Simulation summary

Task: estimate the r²SCAN+rVV10 result for Ca on Bi's site in rhombohedral Bi2Te3 (R-3m).
Answer: net atomic charge of Ca from Bader analysis, defect charge state -1 1.45 e